palmierite-type Nb2Ba3O8, bismuth substitutional on niobium, 1 out of 4
functional: HSE06 hybrid DFT
substitution energy E_sub: 8.3 eV

12H-CdI2 (P-3m1), sheet, 2 layers
functional: DFT-LDA
conduction band minimum below the vacuum level: 3.9 eV

Ag2SrSi2 (I4/mmm), neutral silicon-site vacancy, 25-atom simulation cell, with respect to the elemental phases
functional: r2SCAN meta-GGA
formation energy E_f: 1.4 eV

Rh6MgSi4 (P-6m2), antimony substitutional on silicon (9-fold site), 1 out of 12
functional: PET-OMAD-S (machine-learned potential)
substitution energy E_sub: 2.0 eV